First-principles data

rhombohedral MgIr2Zn6 [R-3m], (11-20) slab, 10.9 Å film
functional: r²SCAN
density of states within about 0.2 eV of the Fermi level: 0.347 states/eV per atom

tetragonal Pt5Pd [P4/mmm]
functional: LDA
density of states within about 0.2 eV of the Fermi level: 1.875 states/eV per atom

monoclinic Ti2V3C4 [C2/m], (001) slab, 19.0 Å film
functional: r²SCAN
density of states within about 0.2 eV of the Fermi level: 0.545 states/eV per atom

LaRuGe3 [I4mm], (100) surface, 6.6 Å film
functional: GGA-PBEsol
density of states within about 0.2 eV of the Fermi level: 0.551 states/eV per atom

CrPtNi3 [C2/m], (100) surface, 19.0 Å film
functional: GGA-PBEsol
density of states within about 0.2 eV of the Fermi level: 1.514 states/eV per atom

tetragonal Hf6MoAl [I4/mmm], (100) slab, 6.8 Å film
functional: HSEsol
density of states within about 0.2 eV of the Fermi level: 0.737 states/eV per atom

trigonal BaSi2 [P-3m1]
functional: r²SCAN
density of states within about 0.2 eV of the Fermi level: 0.277 states/eV per atom
mean Fermi velocity: 5.694 10⁵ m/s

monoclinic PtSeTe [P2_1/m], (010) slab, 5.9 Å film
functional: r²SCAN
remark: doubtful
density of states within about 0.2 eV of the Fermi level: 0.442 states/eV per atom

MgZrNi2, (110)-oriented slab, about 9 Å thick, with Zn for the outermost Mg
functional: GGA-PBEsol
density of states within about 0.2 eV of the Fermi level: 0.717 states/eV per atom

trigonal PdAuSb2 [P-3m1], (10-10) slab, 14.7 Å film
functional: r²SCAN+SOC
density of states within about 0.2 eV of the Fermi level: 0.457 states/eV per atom

tetragonal LaSc5Zn4 [P4/mmm], (101) slab, 6.5 Å film
functional: r²SCAN+SOC
density of states within about 0.2 eV of the Fermi level: 1.087 states/eV per atom

monoclinic MoReS3Se [P2/m], free-standing 2D crystal, 2 layers
functional: rVV10
density of states within about 0.2 eV of the Fermi level: 0.526 states/eV per atom

rhombohedral Au6Cu7 [R-3m], (10-11) slab, 8.4 Å film
functional: GGA-PBEsol
density of states within about 0.2 eV of the Fermi level: 0.326 states/eV per atom

Tm, (001)-oriented slab, about 8 Å thick, with La for the outermost Tm
functional: HSE03
remark: doubtful
density of states within about 0.2 eV of the Fermi level: 1.203 states/eV per atom
spin polarisation near the Fermi level: -0.54 %

orthorhombic YNiGe2 [Cmcm], (001) slab, 4.1 Å film
functional: HSE03
density of states within about 0.2 eV of the Fermi level: 0.599 states/eV per atom

WRu2Si [P4/mmm], (110) surface, 8.1 Å film
functional: MVS
density of states within about 0.2 eV of the Fermi level: 0.699 states/eV per atom

tetragonal ZrFeNiSi2 [I-4m2], (100) slab, 7.4 Å film
functional: GGA-PBEsol
density of states within about 0.2 eV of the Fermi level: 0.931 states/eV per atom

monoclinic Ag5Al3 [C2/m]
functional: HSE
density of states within about 0.2 eV of the Fermi level: 0.199 states/eV per atom

tetragonal BaIr2BAs [I4mm], (100) slab, 9.9 Å film
functional: r²SCAN+SOC
density of states within about 0.2 eV of the Fermi level: 0.413 states/eV per atom

tetragonal Zr4NbGa3 [I4/mcm], (101) slab, 7.0 Å film
functional: r²SCAN
density of states within about 0.2 eV of the Fermi level: 1.056 states/eV per atom

cubic PdCuZnAl [F-43m], (110) slab, 6.3 Å film
functional: BEEF-vdW
remark: doubtful: the k-mesh, or the interpolation on it, may be too coarse
density of states within about 0.2 eV of the Fermi level: 0.350 states/eV per atom

cubic Ir3Rh [Pm-3m]
functional: LDA
density of states within about 0.2 eV of the Fermi level: 1.046 states/eV per atom

Mg4Au3As [R-3m]
functional: r²SCAN
density of states within about 0.2 eV of the Fermi level: 0.278 states/eV per atom

hexagonal Ca2RhAl3 [P6_3/mmc], (10-10) slab, 4.8 Å film
functional: HSE
remark: doubtful
density of states within about 0.2 eV of the Fermi level: 0.729 states/eV per atom

Zr2Nb, (100)-oriented slab, about 8 Å thick, with Ta for the outermost Nb
functional: LDA
density of states within about 0.2 eV of the Fermi level: 1.490 states/eV per atom

MnP-type WP [Pnma], (010) surface, 9.7 Å film
functional: optB88-vdW
density of states within about 0.2 eV of the Fermi level: 0.580 states/eV per atom

Ti3FeRh2 [P4/mmm], (110) surface, 6.2 Å film
functional: r²SCAN+rVV10
remark: doubtful
density of states within about 0.2 eV of the Fermi level: 0.816 states/eV per atom

IrB2 [Pmmn]
functional: HSE03
density of states within about 0.2 eV of the Fermi level: 0.236 states/eV per atom

trigonal IrCu3Al6 [P3m1], (11-20) slab, 8.3 Å film
functional: r²SCAN+SOC
density of states within about 0.2 eV of the Fermi level: 0.257 states/eV per atom

tetragonal Zr2TiCu [P4/mmm], (110) slab, 10.8 Å film
functional: r²SCAN
remark: doubtful
density of states within about 0.2 eV of the Fermi level: 1.220 states/eV per atom

RhNiP [P-62m], (10-10) surface, 20.4 Å film
functional: r²SCAN
density of states within about 0.2 eV of the Fermi level: 0.498 states/eV per atom

K2NiF4-type K2CoF4 [I4/mmm], (001) surface, 13.0 Å film
functional: LDA
density of states within about 0.2 eV of the Fermi level: 0.645 states/eV per atom
spin polarisation near the Fermi level: -97.73 %
largest spin moment on one atom: 2.628 μB